Compound	Case	Method	Remark	Number of conduction electrons per impurity atom	Calculated bandgap of the undoped material [eV]
BP (space group F-43m) doped with 6.7×10²⁰ cm⁻³ S occupying 1.56% of the P sublattice	neutral dopants arranged periodically, fixed undoped r2SCAN cell, without spin-orbit interaction	HSE06 on r²SCAN geometries	not checked against measurements	1	1.963